Relaxed structures from a DFT study of interstitial H at the Zn core of the 30° Shockley partial in ZnTe (F-43m)

They can include metastable forms and reference structures, such as a clean host or a free molecule. Learned potentials proposed many of the starting structures, and made any amorphous part.

The defect in the dipole's cell (HTe288Zn288, charge -1), relaxed in r2SCAN:
577
Lattice="23.1802 -21.2111 1.0321 21.8721 21.2111 -1.1864 0 0 17.2967" pbc="T T T"
Te 11.875 10.113 -0.569
Zn 29.391 11.076 -0.527
Te 29.39 13.698 -0.489
Te 16.928 6.586 -0.392
Te 24.455 6.62 -0.36
Zn 19.423 7.472 -0.357
Zn 26.935 7.521 -0.43
Te 19.41 10.125 -0.38
Te 26.91 10.158 -0.436
Zn 14.385 10.981 -0.447
Zn 21.907 11.018 -0.379
Te 14.417 13.647 -0.428
Zn 16.927 14.527 -0.353
Zn 24.419 14.567 -0.382
Zn 24.525 3.978 -0.289
Te 21.921 13.666 -0.347
Te 24.458 17.21 -0.303
Zn 19.505 18.088 -0.247
Zn 22.23 0.439 -0.085
Zn 14.732 0.344 -0.005
Zn 19.9 -3.095 0.103
Zn 27.444 -3.093 0.123
Te 17.427 -3.983 0.169
Te 32.585 -3.897 0.243
Te 15.008 -7.515 0.356
Zn 32.569 -6.587 0.36
Zn 12.473 -3.079 0.354
Zn 10.016 -6.626 0.592
Te 10 -4.021 0.644
Zn 35.124 -3.141 0.669
Te 40.17 -4.027 0.77
Zn 5.089 -3.087 0.814
Te 42.844 -0.466 0.931
Te 5.179 -0.439 0.935
Te 35.388 -0.46 1.018
Zn 40.39 0.449 1.005
Zn 2.733 0.46 1.04
Te 40.556 3.096 1.202
Zn 5.515 3.975 1.282
Zn 35.696 4.094 1.347
Te 35.676 6.708 1.413
Zn 33.18 0.733 1.511
Zn 8.107 7.468 1.483
Te 10.687 2.974 1.566
Te 33.183 3.291 1.583
Zn 30.661 7.583 1.598
Te 30.651 10.204 1.617
Zn 13.17 3.898 1.718
Te 13.151 6.573 1.671
Te 28.196 6.648 1.73
Te 15.649 10.115 1.727
Zn 25.656 11.041 1.733
Zn 28.154 14.588 1.688
Zn 28.237 4.014 1.786
Te 20.699 6.607 1.814
Zn 15.652 7.452 1.758
Zn 23.187 7.497 1.799
Te 23.165 10.142 1.78
Zn 18.151 10.998 1.78
Te 18.175 13.654 1.809
Te 25.66 13.68 1.768
Zn 20.679 14.546 1.823
Te 18.283 3.071 1.871
Te 25.787 3.088 1.883
Zn 20.764 3.958 1.889
Te 20.73 17.196 1.905
Zn 23.237 18.106 1.875
Te 30.965 -0.437 2.039
Zn 11.169 0.3 1.982
Zn 25.982 0.448 2.039
Te 23.513 -0.45 2.084
Zn 18.493 0.429 2.088
Te 16.047 -0.472 2.164
Te 26.152 -18.102 2.292
Zn 21.187 -17.211 2.327
Te 21.178 -3.976 2.272
Te 28.74 -3.963 2.321
Zn 16.166 -3.107 2.335
Zn 23.662 -3.095 2.253
Te 21.253 -14.565 2.399
Te 28.753 -14.574 2.406
Zn 23.76 -13.679 2.378
Te 23.778 -11.027 2.399
Zn 26.284 -10.152 2.416
Zn 18.783 -10.139 2.436
Te 18.754 -7.502 2.412
Te 26.274 -7.495 2.376
Zn 21.242 -6.62 2.361
Zn 28.781 -6.629 2.425
Zn 31.252 -3.106 2.358
Zn 16.306 -13.65 2.485
Te 31.301 -11.065 2.503
Te 16.29 -11.021 2.518
Te 33.822 -7.504 2.55
Zn 13.755 -6.646 2.533
Te 13.715 -4.03 2.484
Zn 33.808 -10.187 2.606
Zn 11.28 -10.145 2.681
Te 11.266 -7.526 2.725
Zn 36.343 -6.672 2.757
Te 36.394 -4.002 2.84
Zn 8.807 -3.098 2.85
Zn 38.929 -3.131 2.933
Te 6.304 -3.995 2.951
Te 8.859 -0.474 3.085
Te 39.097 -0.468 3.14
Zn 6.439 0.482 3.089
Zn 44.077 0.452 3.108
Te 1.482 -0.45 3.192
Zn 36.661 0.496 3.204
Te 6.776 3.111 3.447
Zn 39.349 4.009 3.378
Te 36.844 3.124 3.492
Zn 9.366 3.921 3.64
Zn 34.427 7.576 3.598
Te 9.352 6.591 3.67
Zn 31.89 4.124 3.763
Te 31.922 6.732 3.75
Zn 11.873 7.441 3.814
Te 11.88 10.124 3.759
Zn 29.392 11.075 3.792
Te 29.39 13.698 3.834
Te 14.507 3.049 3.935
Te 16.933 6.593 3.936
Zn 26.93 7.527 3.895
Te 19.413 10.127 3.945
Te 26.909 10.162 3.887
Zn 14.386 10.995 3.879
Zn 21.91 11.017 3.947
Te 14.413 13.663 3.896
Zn 24.422 14.566 3.942
Te 29.486 3.125 3.961
Zn 16.994 3.937 4.017
Zn 24.515 3.978 4.033
Te 24.453 6.62 3.961
Zn 19.428 7.475 3.971
Te 21.923 13.665 3.977
Zn 16.925 14.535 3.971
Te 24.461 17.209 4.018
Te 22.045 3.08 4.065
Zn 19.499 18.091 4.077
Te 27.232 -0.451 4.231
Zn 22.231 0.438 4.223
Zn 29.669 0.501 4.175
Te 12.354 -0.498 4.31
Te 19.771 -0.457 4.258
Zn 14.787 0.422 4.316
Te 24.94 -3.974 4.434
Zn 19.905 -3.098 4.425
Te 22.405 -18.109 4.481
Zn 24.924 -17.214 4.463
Te 24.998 -14.562 4.537
Te 22.503 -7.501 4.528
Zn 25 -6.626 4.528
Te 17.436 -3.991 4.496
Zn 27.435 -3.1 4.455
Te 17.518 -14.563 4.636
Zn 20.018 -13.675 4.569
Zn 27.518 -13.693 4.571
Te 20.026 -11.031 4.593
Te 27.54 -11.031 4.584
Zn 22.524 -10.149 4.56
Te 30.06 -7.498 4.606
Zn 17.492 -6.626 4.578
Te 32.583 -3.911 4.585
Zn 12.455 -3.107 4.636
Zn 30.058 -10.175 4.66
Zn 15.036 -10.149 4.693
Te 15.012 -7.525 4.684
Zn 32.567 -6.603 4.689
Te 12.537 -11.014 4.827
Zn 10.021 -6.644 4.911
Te 10.002 -4.032 4.982
Zn 35.12 -3.133 5.001
Te 40.16 -4.018 5.093
Zn 5.092 -3.088 5.133
Te 5.19 -0.441 5.243
Te 35.363 -0.452 5.345
Te 42.808 -0.461 5.252
Zn 40.34 0.446 5.328
Zn 10.044 0.302 5.408
Zn 2.745 0.461 5.356
Te 40.543 3.093 5.528
Zn 5.533 3.97 5.623
Zn 35.684 4.088 5.684
Te 35.671 6.703 5.742
Te 10.585 2.967 5.808
Zn 8.116 7.45 5.842
Zn 33.155 0.733 5.881
Te 33.17 3.292 5.913
Zn 30.653 7.59 5.927
Te 30.649 10.21 5.94
Te 13.126 6.521 5.997
Te 15.641 10.1 6.048
Zn 28.145 14.58 6.014
Zn 13.134 3.817 6.051
Zn 28.22 4.021 6.119
Te 20.704 6.605 6.139
Te 28.189 6.653 6.053
Zn 15.627 7.429 6.083
Zn 23.191 7.494 6.126
Te 23.165 10.138 6.106
Zn 18.144 10.99 6.103
Zn 25.655 11.036 6.06
Te 18.173 13.648 6.129
Te 25.655 13.673 6.093
Zn 20.677 14.544 6.145
Te 18.293 3.07 6.202
Te 25.772 3.089 6.204
Zn 20.773 3.956 6.219
Te 20.733 17.195 6.224
Zn 23.241 18.105 6.196
Te 23.479 -0.456 6.404
Te 30.941 -0.447 6.364
Zn 18.504 0.426 6.405
Zn 25.935 0.448 6.362
Te 16.055 -0.466 6.48
Te 26.164 -18.102 6.616
Te 21.171 -3.981 6.599
Te 28.731 -3.967 6.648
Zn 16.155 -3.105 6.646
Zn 23.653 -3.1 6.579
Zn 21.176 -17.214 6.651
Te 21.247 -14.567 6.723
Te 28.759 -14.579 6.738
Zn 23.754 -13.681 6.702
Te 23.774 -11.03 6.722
Zn 26.28 -10.155 6.739
Te 18.75 -7.505 6.739
Te 26.27 -7.498 6.7
Zn 21.237 -6.624 6.687
Zn 28.776 -6.632 6.75
Zn 31.243 -3.116 6.7
Zn 16.301 -13.654 6.814
Te 31.304 -11.078 6.84
Te 16.287 -11.025 6.845
Zn 18.78 -10.143 6.762
Zn 13.753 -6.629 6.847
Te 13.701 -4.013 6.8
Zn 33.806 -10.187 6.935
Te 33.821 -7.506 6.879
Zn 11.28 -10.14 7.009
Te 11.267 -7.521 7.054
Zn 36.338 -6.658 7.084
Te 36.381 -3.988 7.176
Zn 8.767 -3.061 7.154
Te 6.287 -4.008 7.275
Zn 38.916 -3.124 7.259
Zn 6.48 0.393 7.412
Zn 44.081 0.45 7.414
Te 8.873 -0.508 7.546
Te 39.058 -0.462 7.471
Te 1.489 -0.45 7.505
Zn 36.607 0.493 7.588
Zn 39.333 4.005 7.705
Te 6.762 3.058 7.785
Te 36.828 3.125 7.829
Zn 34.42 7.571 7.93
Zn 9.353 3.789 7.986
Te 9.361 6.511 8.012
Zn 31.874 4.125 8.099
Te 31.913 6.736 8.071
Zn 11.861 7.428 8.133
Te 11.876 10.113 8.081
Zn 29.391 11.075 8.118
Zn 26.933 7.521 8.229
Te 26.91 10.158 8.214
Zn 14.383 10.989 8.198
Te 14.414 13.656 8.212
Te 29.39 13.697 8.158
Te 14.492 3.01 8.262
Te 29.468 3.126 8.277
Zn 16.968 3.924 8.333
Te 16.929 6.584 8.256
Te 24.455 6.617 8.29
Zn 19.424 7.47 8.293
Te 19.411 10.124 8.268
Zn 21.909 11.016 8.271
Te 21.922 13.665 8.301
Zn 16.926 14.533 8.29
Zn 24.42 14.566 8.267
Te 24.459 17.209 8.344
Te 22.051 3.078 8.396
Zn 24.523 3.975 8.37
Zn 19.501 18.09 8.394
Te 12.339 -0.551 8.505
Te 27.18 -0.459 8.537
Zn 29.606 0.5 8.463
Te 19.763 -0.456 8.589
Zn 14.735 0.343 8.645
Zn 22.226 0.436 8.56
Te 22.403 -18.111 8.8
Zn 24.921 -17.216 8.781
Te 17.425 -3.985 8.817
Te 24.929 -3.982 8.758
Zn 19.897 -3.098 8.751
Zn 27.421 -3.104 8.783
Te 24.994 -14.563 8.859
Zn 20.013 -13.679 8.894
Zn 27.512 -13.69 8.892
Te 20.023 -11.035 8.918
Te 27.537 -11.029 8.907
Zn 22.521 -10.153 8.885
Te 22.499 -7.506 8.853
Te 30.057 -7.492 8.93
Zn 17.487 -6.621 8.903
Zn 24.995 -6.632 8.853
Te 32.585 -3.909 8.913
Te 17.514 -14.566 8.963
Zn 30.053 -10.163 8.979
Zn 15.033 -10.144 9.017
Te 15.006 -7.518 9.004
Zn 32.567 -6.594 9.015
Zn 12.474 -3.079 9.003
Te 12.536 -11.017 9.151
Zn 10.017 -6.627 9.24
Te 10.001 -4.022 9.293
Zn 35.118 -3.072 9.34
Te 40.166 -4.022 9.406
Zn 5.09 -3.088 9.462
Te 42.824 -0.463 9.561
Te 5.18 -0.44 9.582
Zn 40.363 0.447 9.626
Te 35.273 -0.415 9.715
Zn 2.734 0.459 9.685
Te 40.544 3.093 9.847
Zn 5.516 3.974 9.93
Zn 35.64 4.077 10.024
Te 35.668 6.698 10.07
Zn 8.107 7.468 10.132
Te 10.688 2.974 10.214
Te 33.141 3.289 10.219
Te 13.152 6.572 10.32
Zn 30.655 7.591 10.254
Te 30.648 10.211 10.265
Zn 28.155 14.586 10.336
Zn 13.171 3.898 10.366
Te 28.196 6.641 10.383
Zn 15.652 7.453 10.404
Te 15.649 10.117 10.37
Te 23.166 10.141 10.43
Zn 18.151 11 10.426
Zn 25.657 11.041 10.384
Te 25.66 13.68 10.417
Te 18.286 3.07 10.522
Te 25.788 3.086 10.538
Zn 20.767 3.956 10.542
Zn 28.249 4.002 10.47
Te 20.701 6.605 10.464
Zn 23.19 7.495 10.451
Te 18.174 13.656 10.453
Zn 20.677 14.548 10.468
Te 20.728 17.198 10.547
Zn 23.235 18.106 10.52
Te 30.823 -0.475 10.604
Zn 11.17 0.3 10.63
Te 23.491 -0.455 10.737
Zn 18.499 0.428 10.74
Zn 25.955 0.445 10.705
Zn 33.107 0.733 10.7
Te 16.051 -0.472 10.814
Te 26.153 -18.102 10.939
Te 21.17 -3.981 10.921
Zn 23.652 -3.099 10.905
Zn 21.175 -17.215 10.972
Te 21.248 -14.569 11.046
Zn 23.754 -13.685 11.026
Te 23.772 -11.034 11.047
Te 26.263 -7.507 11.026
Zn 21.237 -6.624 11.011
Te 28.711 -3.986 10.972
Zn 16.167 -3.107 10.984
Zn 31.21 -3.096 10.998
Te 28.754 -14.575 11.055
Zn 16.293 -13.655 11.139
Zn 26.278 -10.161 11.064
Zn 18.778 -10.143 11.086
Te 18.749 -7.506 11.061
Zn 28.767 -6.643 11.076
Te 13.716 -4.029 11.133
Te 31.302 -11.066 11.152
Te 16.286 -11.025 11.167
Te 33.825 -7.504 11.202
Zn 13.756 -6.646 11.182
Zn 33.808 -10.186 11.257
Zn 11.28 -10.143 11.332
Te 11.267 -7.525 11.374
Zn 36.345 -6.663 11.4
Te 36.403 -3.999 11.48
Zn 8.807 -3.099 11.498
Te 6.304 -3.996 11.599
Zn 38.936 -3.126 11.578
Te 8.859 -0.474 11.733
Zn 6.438 0.482 11.738
Zn 44.072 0.452 11.738
Te 39.127 -0.472 11.776
Te 1.479 -0.449 11.832
Zn 36.664 0.421 11.874
Zn 39.317 3.997 12.023
Te 6.775 3.11 12.096
Te 36.83 3.085 12.137
H 33.178 0.747 12.347
Zn 9.366 3.92 12.288
Te 9.352 6.591 12.319
Zn 34.42 7.581 12.25
Zn 31.939 4.146 12.423
Te 31.915 6.754 12.403
Te 11.881 10.123 12.408
Zn 29.393 11.075 12.444
Zn 11.872 7.44 12.463
Zn 26.936 7.523 12.548
Te 26.91 10.16 12.537
Zn 14.388 10.992 12.524
Te 14.416 13.657 12.537
Te 29.39 13.699 12.484
Te 14.507 3.049 12.584
Te 29.527 3.097 12.608
Te 16.933 6.594 12.584
Te 24.457 6.619 12.613
Zn 19.428 7.476 12.619
Te 19.412 10.128 12.592
Zn 21.909 11.019 12.595
Te 21.921 13.667 12.624
Zn 16.927 14.533 12.618
Zn 24.42 14.568 12.59
Te 22.051 3.08 12.719
Zn 16.994 3.938 12.665
Zn 24.524 3.975 12.69
Te 24.458 17.211 12.665
Zn 19.502 18.091 12.723
Zn 29.671 0.438 12.805
Te 19.775 -0.455 12.914
Te 27.21 -0.452 12.889
Zn 22.236 0.438 12.888
Te 12.354 -0.497 12.959
Zn 14.788 0.423 12.964
Te 22.402 -18.109 13.123
Zn 24.921 -17.215 13.109
Te 17.436 -3.99 13.146
Te 24.931 -3.979 13.083
Zn 19.906 -3.097 13.077
Zn 27.423 -3.095 13.106
Te 24.998 -14.562 13.185
Zn 20.012 -13.68 13.217
Zn 27.519 -13.692 13.219
Te 20.023 -11.035 13.242
Te 27.542 -11.03 13.233
Zn 22.52 -10.152 13.209
Te 22.499 -7.504 13.177
Zn 17.493 -6.624 13.227
Zn 24.995 -6.629 13.177
Te 32.6 -3.886 13.215
Te 17.515 -14.571 13.283
Zn 30.06 -10.17 13.308
Zn 15.037 -10.146 13.343
Te 15.014 -7.522 13.333
Te 30.066 -7.493 13.253
Zn 32.57 -6.574 13.331
Zn 12.456 -3.106 13.285
Te 12.539 -11.008 13.477
Zn 10.021 -6.643 13.559
Te 10.002 -4.03 13.631
Te 40.167 -4.022 13.738
Zn 35.158 -3.119 13.651
Zn 5.09 -3.089 13.78
Te 42.832 -0.463 13.895
Te 5.186 -0.441 13.89
Zn 40.37 0.445 13.958
Zn 2.74 0.461 14.001
Zn 33.224 0.734 13.991
Te 35.509 -0.493 14.077
Zn 10.043 0.301 14.056
Te 40.545 3.093 14.166
Zn 5.531 3.97 14.27
Zn 35.677 4.085 14.315
Te 35.681 6.704 14.385
Te 10.584 2.966 14.457
Zn 8.116 7.451 14.49
Te 33.195 3.275 14.561
Te 13.126 6.521 14.645
Zn 30.657 7.594 14.579
Te 30.65 10.213 14.594
Zn 13.133 3.817 14.699
Zn 28.255 4.001 14.743
Te 28.198 6.642 14.703
Zn 15.626 7.429 14.73
Te 15.64 10.099 14.696
Zn 25.655 11.037 14.707
Te 25.654 13.674 14.741
Zn 28.145 14.581 14.663
Te 20.703 6.607 14.788
Zn 23.191 7.496 14.773
Te 23.164 10.14 14.754
Zn 18.143 10.99 14.751
Te 18.172 13.648 14.779
Zn 20.676 14.545 14.794
Zn 23.239 18.106 14.845
Te 18.293 3.071 14.85
Te 25.793 3.09 14.858
Zn 20.773 3.958 14.867
Te 20.731 17.196 14.874
Te 31.051 -0.395 14.97
Zn 25.963 0.449 15.034
Te 16.055 -0.465 15.129
Te 23.499 -0.451 15.069
Zn 18.504 0.428 15.056
Te 21.175 -3.977 15.25
Zn 23.658 -3.095 15.23
Te 26.162 -18.102 15.263
Zn 21.175 -17.213 15.294
Zn 23.756 -13.679 15.349
Te 26.277 -7.492 15.347
Zn 21.241 -6.621 15.336
Te 28.748 -3.953 15.286
Zn 16.156 -3.104 15.295
Zn 31.248 -3.044 15.302
Te 21.25 -14.566 15.369
Te 28.759 -14.579 15.386
Te 23.778 -11.027 15.369
Zn 18.784 -10.14 15.41
Zn 26.283 -10.149 15.386
Te 18.753 -7.502 15.388
Zn 28.783 -6.616 15.391
Te 13.701 -4.012 15.449
Zn 16.305 -13.651 15.458
Te 31.304 -11.076 15.488
Te 16.292 -11.022 15.493
Te 33.822 -7.501 15.522
Zn 13.753 -6.628 15.496
Zn 33.805 -10.182 15.581
Zn 11.28 -10.136 15.656
Te 11.267 -7.518 15.703
Zn 36.347 -6.683 15.733
Te 36.408 -4.023 15.82
Zn 8.766 -3.061 15.802
Te 6.285 -4.007 15.923
Zn 38.935 -3.133 15.91
Te 39.153 -0.475 16.131
Zn 6.476 0.393 16.059
Zn 44.084 0.452 16.067
Te 8.869 -0.507 16.193
Te 1.492 -0.449 16.156
Zn 36.73 0.497 16.211
Zn 39.353 4.011 16.35
Te 6.76 3.058 16.433
Te 36.857 3.128 16.461
Zn 9.351 3.789 16.634
Zn 34.429 7.576 16.562
Zn 31.91 4.115 16.712
Te 9.361 6.51 16.66
Te 31.927 6.728 16.721
Zn 11.86 7.428 16.78
Te 14.49 3.011 16.91
Te 29.501 3.126 16.928
Te 22.053 3.081 17.043
Zn 16.966 3.926 16.98
Zn 29.722 0.5 17.092
Te 12.336 -0.551 17.152
Te 19.767 -0.453 17.239
Te 27.269 -0.444 17.197
Te 22.403 -18.109 17.446
Zn 24.921 -17.215 17.429
Te 24.949 -3.97 17.405
Te 24.996 -14.561 17.507
Zn 20.022 -13.673 17.541
Zn 27.513 -13.687 17.54
Zn 22.528 -10.146 17.532
Te 22.508 -7.498 17.501
Zn 25.005 -6.622 17.499
Te 17.525 -14.561 17.608
Te 20.03 -11.029 17.566
Te 27.539 -11.025 17.555
Zn 30.054 -10.157 17.626
Te 30.061 -7.485 17.574
Zn 17.489 -6.618 17.551
Zn 15.036 -10.142 17.663
Te 12.539 -11.013 17.797
